Simulation summary

wurtzite AlN (P63mc), Be on Al's site next to interstitial H, charge -1, spin 1/2, about Cs symmetry, nucleus: Al with 4 N at 1.87 to 1.91 Å, 3.86 Å from the atom with the most spin, mean of 2 alike | DD-PBE0 on HSE06 geometries (remark: this charge is never the stable one) | ²⁷Al nuclear quadrupole coupling constant (NQCC) -3.34 MHz | spin density integrated over the atom's Voronoi cell 0.016 electrons
α-aluminum(III) oxide (#167), La–La complex (La_Al–La_Al), charge +1, spin 1/2, about C1 symmetry, nucleus: Al with 6 O at 1.85 to 1.99 Å, 1.87 Å from the atom with the most spin | DFT-HSE06 | ²⁷Al nuclear quadrupole coupling constant (NQCC) 2.50 MHz | asymmetry parameter η 0.76 | spin density integrated over the atom's Voronoi cell -0.006 electrons | s contribution to the site's PAW-sphere spin magnetisation -0.001 electrons | p contribution to the site's PAW-sphere spin magnetisation -0.003 electrons | d-orbital spin population in the atom's PAW sphere -0.001 electrons